(110)-oriented fluorite SrF$_{2}$ surface, 10.0 Å thick film | DFT-LDA | surface energy 0.72 J/m2 [experiment: SrF2 (fluorite, Fm-3m): surface energy 0.356 J/m² (controlled cleavage)]
ZrTaSnSe$_{2}$S$_{4}$, atomically thin sheet | GGA-PBE | formation energy -0.90 eV/atom
ScInN$_{2}$ in Amm2, neutral In vacancy defect (VIn) (site 3 of 3), 24-atom simulation cell | WC | calculated widest gap near the Fermi level 0.842 eV | calculated gap between filled and empty levels 0.000 eV
(110)-oriented MnFePtNi surface in P4mm, 11.4 Å thick film | r²SCAN | work function 4.62 eV
Ti$_{2}$CN in R$\bar{3}$m, neutral C-on-N antisite (CN), +1.5% equibiaxial strain in (0001) ∥ cubic {111}, supercell size: 28 atoms, pure elemental reservoirs | DFT-LDA | formation energy 2.46 eV
(10$\bar{1}$0)-oriented MgYGa surface in P$\bar{6}$2m, 12.3 Å thick film | PET-OMAD-S (machine-learned potential) | surface energy 1.27 J/m2
MnSe$_{2}$ in Pa$\bar{3}$, neutral Mn vacancy defect (VMn), 24-atom host supercell, Mn-rich regime | SevenNet-0 (machine-learned potential) | formation energy 1.04 eV
Pb2SnSe2Te in Imm2, (100) surface, 6.5 Å film | GGA-PBEsol | surface energy 0.50 J/m2